BNbO4 (I41/amd), [110], [001] shear strain component = +1.5% by PBEsol => hole mass (harmonic mean over directions) 1.910 m_e
BaB6 (Pm-3m), +1.5% biaxial strain in the (111) plane by revPBE+D3(BJ) => lowest optical phonon at the zone centre (negative if imaginary) 184.6 cm⁻¹
IrCo (R-3m), -1.5% biaxial strain in the (0001) plane by PW91 (remark: not the ground state) => magnetic moment 0.71 μB/atom
Cu6FeGeS8 (F-43m), -2.4% biaxial strain parallel to (001), zero out-of-plane strain by PET-OMat-S (machine-learned potential) => energy relative to the unstrained cell 9.743 meV/atom, mean in-plane stress, positive in tension -3.873 GPa
Bi2Sb4Te9 (P-3m1), -3% biaxial strain parallel to (0001) by HSE06 => calculated smallest direct gap 0.646 eV
Ca3P2O8 (R-3m) by LDA => formation energy -3.30 eV/atom [experimental value: Ca3P2O8 (β, R3c): formation enthalpy -4120.8 kJ/mol (single crystal, 298 K)]
ordered Cd0.5Zn0.5O (P3m1), -2.25% biaxial strain parallel to (0001), zero out-of-plane strain by PBE (remark: doubtful: the gap is so narrow that the bands may be crossed or inverted) => calculated smallest direct gap 0.030 eV
ordered In0.5Al0.5P (P3m1), -1% biaxial strain parallel to (11-20) by GFN1-xTB (tight binding) => energy relative to the unstrained cell 1.843 meV/atom, mean in-plane stress, positive in tension -1.242 GPa
ordered Mg0.25Zn0.75O (R3m), -2% strain applied along the [1-100] axis by PBEsol (remark: doubtful: the differences between the cells may be largely numerical noise or rounding) => electron effective mass 0.18 m_e
Sn3ZnO4 (R3m), at a pressure of 2 GPa by LDA => hole mass (harmonic mean over directions) 1.161 m_e
VMnN (I-4m2) by PBEsol (remark: doubtful: it includes the strain energy of another functional's geometry) => formation energy -0.69 eV/atom
HfAsI (P3m1) by LDA => calculated band gap 1.11 eV
MnFe3 (P4/mmm) by PBE => density of states within about 0.2 eV of the Fermi level 1.129 states/eV per atom, mean Fermi velocity 2.527 10⁵ m/s, spin polarisation near the Fermi level 53.29 %, largest spin moment on one atom 2.229 μB
ordered Ga0.5In0.5N (P3m1), at a pressure of 0.5 GPa by r²SCAN+D3(BJ) => volume 13.4 Å³/atom
WTiSSe3 (P3m1) by MS2 (remark: doubtful: it includes the strain energy of another functional's geometry) => formation energy -0.82 eV/atom
CdSnO2 (P4mm) by rev-vdW-DF2 => volume 17.4 Å³/atom
SnSe, ultrathin sheet, -1% in-plane biaxial strain by PW91 => hole mass (harmonic mean over directions) 0.117 m_e, energy relative to the unstrained cell 1.940 meV/atom, mean in-plane stress, positive in tension -0.565 N/m
Mn2PCl (R-3m), at a pressure of 6 GPa by r²SCAN => largest spin moment on one atom 3.905 μB
Mn3Ni3SbP2 (P-6) by PBE => volume 12.7 Å³/atom
BiSbTe3, ultrathin sheet by HSE06 => calculated band gap 1.18 eV
K4InTaCl12 (R-3m), +3% biaxial strain parallel to (0001) by PBEsol => hole mass (harmonic mean over directions) 2.308 m_e, energy relative to the unstrained cell 2.078 meV/atom, mean in-plane stress, positive in tension 0.550 GPa
Li2TaNbO6 (R3) by PBEsol => formation energy -2.71 eV/atom
Sn3CdO4 (R3m), at a pressure of 1 GPa by LDA => calculated smallest direct gap 1.327 eV
YAl3O6 (R3), uniaxial strain ∥ [0001]: -3.6%, transverse dimensions constant by TPSS => calculated smallest direct gap 5.170 eV